Calculated properties

Calculations on Nb4CN3 (space group P-3m1) with PET-OMat-S (machine-learned potential) yield a lowest zone-center optical phonon frequency (negative if imaginary) of 117.0 cm^-1.
Calculations on In₃Al₂P₄Bi (space group R3m) with PBEsol yield a C44 of 26.77 GPa, a Poisson's ratio (Hill) of 0.298, an aggregate compressional wave velocity V_P of 4.626 km s⁻¹, a S-wave velocity of the polycrystalline material of 2.480 km s⁻¹ and an elastic Debye temperature θ_D of 280.1 K.
Calculations on Pd9Al2In (space group Immm) with PBEsol yield a density of electronic states g(E) within roughly 0.4 eV on either side of the Fermi level of 0.579 states/eV per atom, a Voigt–Reuss–Hill shear modulus of 50.24 GPa, a Hill-averaged Young's modulus of 138.1 GPa, a maximum zone-centre phonon frequency ω_max of the modelled cell of 239.4 cm^-1, a Poisson's ratio (Hill) of 0.375 and an aggregate compressional wave velocity V_P of 4.873 km s⁻¹.
Calculations on SrBeSbH (space group P3m1) with TASK yield a harmonic mean of the directional hole effective masses of 0.334 m₀.
With vdW-DF-cx, we obtain for ordered Ge₀.₁₂₅Si₀.₈₇₅ (space group Amm2) a volume of 21 Å3/atom.
With SevenNet-l3i5 (machine-learned potential), we obtain for Cu₂BaTe₂ (space group P3̄m1) a lowest zone-center optical phonon frequency (negative if imaginary) of 30.00 cm^-1.
With optB88-vdW, we obtain for PtPdCr₆N₂ (space group Fm3̄m) (sheared by +2.25% between the [001] and [110] axes) a total magnetic moment per atom of 0.0 μ_B/atom.
With PBEsol, we obtain for B₅P₂AsSb₂ (space group R3m) a Voigt–Reuss–Hill shear modulus of 112.6 GPa, a Hill-averaged Young's modulus of 262.6 GPa, a C11 of 287.9 GPa, a C12 of 54.70 GPa and a C13 of 42.22 GPa.
Calculations on CdLi₂GeS₃Se (space group Cm) with LC-ωPBE yield a calculated lowest direct band-gap energy E_dir of 7.956 eV.
Calculations on Cr₃Rb₃Se₂S₄ (space group P1) with HSE06 yield a ΔE_f of -1.1 eV/atom.
With r2SCAN, we obtain for Na4IrO4 (space group C2/m) a ΔE_f of -1.4 eV/atom.
Calculations on RbVTe3 (space group C2221) with HSE06 yield a volume of 33 Å3/atom.